Computed values

Q: What does r2SCAN+rVV10 give for K3P2 (space group C2/c)?
A: The formation enthalpy is -0.47 eV/atom.

Task: estimate the r2SCAN meta-GGA result for Cu2Cl3 (space group Cc).
Answer: formation enthalpy -0.69 eV/atom

Task: estimate the r2SCAN meta-GGA result for Ni15Sb4As (space group P4/mmm).
Answer: formation enthalpy -0.09 eV/atom

Q: What does r2SCAN meta-GGA give for SrBePaN3 (space group No. 11)?
A: The formation enthalpy is -1.50 eV/atom.

Q: What does r2SCAN+rVV10 give for TmSb (space group No. 221)?
A: The formation enthalpy is -0.88 eV/atom.

Q: What does r2SCAN meta-GGA give for La2Ni3AgSn4 (space group P-4m2)?
A: The formation enthalpy is -0.54 eV/atom.

Task: estimate the r2SCAN+rVV10 result for KLi2Br3 (space group Immm).
Answer: formation enthalpy -1.80 eV/atom

Task: estimate the r2SCAN meta-GGA result for Ba2(CO3)F2 (space group No. 60).
Answer: formation enthalpy -3.09 eV/atom